Simulation summary

A (100) surface slab of Mg4CuZn (about 13 Å thick, with Ca for the outermost Mg) was studied in r2SCAN meta-GGA, where its density of states within about 0.2 eV of the Fermi level equals 0.508 states/eV per atom.